DFT-r2SCAN gives a neutral Bi vacancy (site 1 of 3) in La2RhAgBi4 (space group P-4m2) (32-atom cell) a density of states within about 0.4 eV of the Fermi level of 0.602 states/eV per atom.
r²SCAN+SOC gives a neutral Ta vacancy in Ta2W9Mo (space group I4/mmm) (24-atom cell) a density of states within about 0.4 eV of the Fermi level of 0.482 states/eV per atom.
DFT-HSE06 gives Pd2AuAgSn4 (10-10) (space group P-3m1) (slab thickness = 10.8 Å) a work function of 4.26 eV.
DFT-r2SCAN predicts that a neutral Ge vacancy (site 2 of 5) in SnGe7 (space group C2/m) (32-atom cell) has a density of states within about 0.4 eV of the Fermi level of 0.166 states/eV per atom.
mBJ predicts that Fe incorporated on the As sublattice in cadmium diarsenide (space group I4122) (1/16 substitution) has a net spin moment of the cell of 3 μB and a largest spin moment on one atom of 2.827 μB.
DFT-r2SCAN gives Zr incorporated on the Ta sublattice (next to 4 Ta and 4 W) in Ta4W3 (space group R-3m) (1/16 substitution) a density of states within about 0.4 eV of the Fermi level of 0.839 states/eV per atom.
DFT-PBEsol predicts that a thin film exposing the (10-10) face of Nb2CoAl3 (approximately 13 Å thick, indexed in the ordered unit cell, with Ru on the outermost Al sites) has a density of states within about 0.2 eV of the Fermi level of 0.954 states/eV per atom.
BLYP predicts that cobalt (space group Fm-3m) has a magnetic moment of 1.61 μB/atom. When Co (Fm-3m) is measured, the saturation moment per atom is 1.7 μB (fcc, bulk phase value).
DFT-r2SCAN predicts that CsAuSe3 (001) (space group C2/c) (slab thickness = 14.1 Å) has an electron affinity of 3.33 eV.
OFR2 gives Al substituting for Si (site 2 of 2) in ZrNb2Si2C5 (space group P3m1) (1 in 8) (remark: doubtful: it includes the strain energy of another functional's geometry) a substitution energy of -0.04 eV.
DFT-r2SCAN gives CuMnO2F2 (space group Cmmm) a magnetic moment of 0.67 μB/atom.
r²SCAN+D3(BJ)-ATM gives a neutral Hf monovacancy (site 1 of 2) in Hf3Ta2C5 (space group C2/m) (30-atom supercell, elemental reference states) a formation energy of 6.55 eV.
PBEsol+DMFT predicts that V12Ge3As (space group Fm-3) has a largest lasting moment of a d shell in the paramagnet of 0.272 μB, a largest instantaneous moment of a d shell of 1.882 μB and a mass enhancement of the quasiparticles of 1.313.
DFT-PBEsol gives InAl4AsP4 (space group Imm2) a calculated band gap of 0.92 eV.
PET-OMat-S (machine-learned potential) gives TaAs2 (space group I4/mmm) an elastic constant C44 of 70.56 GPa, a Poisson's ratio (Hill average) of 0.233, a longitudinal speed of sound in a polycrystal of 4.655 km/s, a transverse speed of sound in a polycrystal of 2.747 km/s and an elastic Debye temperature of 352.4 K.
HSE03 predicts that TiNb2Si6 (space group C222) has a density of states within about 0.4 eV of the Fermi level of 0.236 states/eV per atom.
r²SCAN+SOC predicts that Ti4AuZn (space group P4/mmm) has a calculated band gap of 0.00 eV.
PET-OMat-S (machine-learned potential) predicts that SrRh2B2 (010) (space group Fddd) (slab thickness = 7.0 Å) has a surface energy of 1.30 J/m2.
DFT-HSE06 gives a neutral Nb vacancy (site 3 of 5) in Nb8As3P5 (space group Cmm2) (32-atom cell, from the pure elements) (remark: doubtful: it includes the strain energy of another functional's geometry) a formation energy of 5.31 eV.
DFT-PBEsol predicts that TiMoN (space group P4/nmm) has a density of states within about 0.4 eV of the Fermi level of 0.573 states/eV per atom.
DFT-HSE06 predicts that Sc3Ga3Al2N8 (space group C2/m) has a calculated widest gap near the Fermi level of 3.051 eV and a calculated gap between filled and empty levels of 3.051 eV.
r²SCAN+rVV10 predicts that the (110) surface of HfPdAgIn (space group F-43m) (11.6 Å film) has a surface energy of 1.66 J/m2.
EV93 gives F incorporated on the N sublattice (site 1 of 3) in Hf6VCN6 (space group I4/mmm) (F doping level: 16.7%) a density of states within about 0.4 eV of the Fermi level of 0.349 states/eV per atom.
DFT-PBEsol gives MnPdNiGa (100) (space group I-4m2) (slab thickness = 9.5 Å) a density of states within about 0.2 eV of the Fermi level of 0.545 states/eV per atom, a spin polarisation near the Fermi level of -21.35 % and a largest spin moment on one atom of 4.035 μB.
DFT-HSE06 predicts that HfRhPdSn (space group F-43m) has a density of states within about 0.4 eV of the Fermi level of 0.431 states/eV per atom.
DFT-PBEsol gives a neutral Al interstitial in Al4As3Sb (space group P3m1) (64-atom cell, from the pure elements) a formation energy of 2.22 eV.
DFT-r2SCAN predicts that a neutral I vacancy in TiI2O7 (space group Cmc21) (40-atom cell) has a net spin moment of the cell of 1 μB and a largest spin moment on one atom of 0.331 μB.
DFT-PBEsol gives ZrFeNiSi2 (space group I-4m2) a lowest optical phonon at the zone centre (negative if imaginary) of 168.0 cm⁻¹.
DFT-r2SCAN gives In3AsS3 (010) (space group Cm) (slab thickness = 6.1 Å) an electron affinity of 4.40 eV.
DFT (LDA) predicts that ScZrRuAg (space group P4mm) has a density of states within about 0.2 eV of the Fermi level of 0.883 states/eV per atom and a mean Fermi velocity of 3.297 10⁵ m/s.
r²SCAN+rVV10 predicts that a freestanding sheet of BeTlSbCl6 (space group P3) (1-layer slab) has a mean distance to the nearest neighbour of 2.243 Å, a height between the outermost atoms of 4.554 Å and a lattice constant a of 6.666 Å.
EV93 gives Au incorporated on the Pd sublattice in La4PdZn (space group P4/mcc) (1/4 substitution) a density of states within about 0.4 eV of the Fermi level of 1.338 states/eV per atom.